MoSi2C3(010) in No. 44, 14.5 Å film; PBE; calculated band-gap energy: 0.00 eV
YAgCs2Cl6 in No. 139, Te atom occupying a Cl lattice site, 1 in 18; PBEsol; lattice parameter a: 7.445 Å; c: 10.87 Å; ⟨d⟩ from the doped site to its 2 NNs: 2.835 Å; volumetric strain based on volume per atom: 2.143 %
GaInSe2 in No. 186, sheet, 2 layers; PBE+D3(BJ); calculated band-gap energy: 1.09 eV
SnZnTe2 in No. 123; PBEsol (remark: doubtful); electronic DOS in a window of about ±0.4 eV centered on the Fermi energy: 0.291 states/eV per atom
Ga3InS4, sheet; PBEsol; highest Gamma-point phonon wavenumber of the calculated cell: 355.5 cm-1; E_mix (reference: GaS and InS sheets of the same type): 18.02 meV/atom
TiZrSi2(100) in No. 31, 3.7 Å film; LDA; electronic DOS in a window of about ±0.2 eV centered on the Fermi energy: 0.772 states/eV per atom
CdS in No. 164, Sb atom occupying a Cd lattice site, 1 in 18; PBE+D3(BJ) (remark: doubtful: it includes the strain energy of another functional's geometry); substitution energy E_sub: 1.24 eV
KIF4 in Fmmm, Se substituting for I, 1 in 4; PBEsol; substitution energy E_sub: 0.15 eV
Mo4SeS3Te4, sheet; PBE (remark: doubtful); ionization potential (IP): 4.50 eV
ZrHfO4 in No. 4; PBE; shortest nearest-neighbor distance: 2.054 Å
W2Se3Te in P-1, neutral Te vacancy, 24-atom cell, from the pure elements; PET-OMAD-S (machine-learned potential) (remark: doubtful: it includes the strain energy of another functional's geometry); defect formation energy: 2.53 eV
Cs2NO8I in No. 119; PBEsol (remark: doubtful: the average over energy may be far from the value at the Fermi level itself, and can even change the other way); electronic DOS in a window of about ±0.4 eV centered on the Fermi energy: 0.640 states/eV per atom